First-principles data

1. clean W(110), Br atom (bonded to H, and to 2 W of the surface) of intact adsorbed HBr, at a coverage of 0.88/nm²: RPBE ΔSCF on r2SCAN+rVV10 geometries (remark: not checked against measurements; at best metastable, as a reacted form is lower) Br 3d5/2 BE shift (after adding the work function of the surface without adsorbates, reference: Br attached to H in HBr vapor) -1.67 eV
2. hydroxylated (-111) face of monoclinic-phase ZrO2 bearing 4.5 bridging OH groups per square nanometer, Br atom (in Br3Zr; bonded to Zr, and to Zr of the surface) of the adsorbed product of the step O-H* + ZrBr4 → O-ZrBr3* + HBr, at a coverage of 0.75/nm²: PBEsol ΔSCF on r2SCAN+rVV10 geometries (remark: not checked against measurements; the product may have lower forms) Br 3d5/2 binding energy shift relative to Br bonded to Zr in gas-phase ZrBr4 -2.91 eV